Calculated properties

Q: What does PET-OMAD-S (machine-learned potential) give for rock-salt KCl [Fm3̄m, no. 225] (at a pressure of 2 GPa)?
A: The shear modulus (Hill average) is 11.31 GPa, the Young's modulus (Hill average) is 29.89 GPa, the elastic constant C11 is 65.96 GPa, the elastic constant C12 is 8.89 GPa, the elastic constant C44 is 5.39 GPa and the Poisson's ratio (Hill average) is 0.322.
When KCl (Fm-3m) at ambient pressure is measured, the shear modulus is 9.9 GPa (single crystal, geometric mean [C44(C11-C12)/2]^1/2 from single-crystal stiffnesses), the Young's modulus is 23 GPa (polycrystal, 298 K) and the C11 is 39.5 GPa (single crystal). When KCl (NaCl type, Fm-3m) at ambient pressure is measured, the C44 is 6.31 GPa (single crystal, 298 K, adiabatic). When KCl (rocksalt, Fm-3m) at ambient pressure is measured, the Poisson's ratio is 0.29. When KCl (sylvite, Fm-3m) at ambient pressure is measured, the C12 is 6.9 GPa (single crystal, 298 K).

Q: What does DFT (PBEsol) give for NiAs-type SnCu [P6₃/mmc, no. 194] ((0001) biaxial strain, ε = +1.2%)?
A: The resistivity times mean free path, ρλ (in the basal plane) is 8.494 10⁻¹⁶ Ω m², the resistivity times mean free path, ρλ (along c) is 10.28 10⁻¹⁶ Ω m², the energy relative to the unstrained cell is 3.108 meV/atom and the mean in-plane stress, positive in tension is 2.274 GPa.

Task: estimate the DFT (r2SCAN) result for TiNbC₂ [P4/mmm, no. 123].
Answer: density of states within about 0.2 eV of the Fermi level 0.305 states/eV per atom and mean Fermi velocity 6.745 10⁵ m/s

Q: What does DFT (PBE) give for TiTaN₂ [P6̄m2, no. 187]?
A: The volume is 10.2 Å³/atom.